First-principles data

SiO2(101) (α-cristobalite, OSiMe3: 2.4 nm⁻², OH: 2.4 nm⁻²), surface O atom (bonded to H and Si, and to B of the adsorbate; 3.3 Å below the adsorbate-free surface's top heavy atom) beside intact adsorbed BCl3, adsorption density 0.61 nm⁻² by PBEsol ΔSCF on r2SCAN+rVV10 geometries (remark: its lab check passed, but had no case like this; one of several forms of this termination; at best metastable, as a reacted form is lower) => core-level O 1s binding energy (from the vacuum level of the adsorbate-free surface, calibrated to one measured line) 539.62 eV, core-level O 1s binding-energy shift (relative to the substrate's own line) 2.40 eV